Computed values

At the PBEsol level, Ga3Al2P4As (Cm) shows a volume of 20.7 Å³ per atom.